[r2SCAN meta-GGA] orthorhombic CsRbPbBrI3 in Imm2: mean Rb–neighbor distance (9 nearest neighbors) = 4.106 Å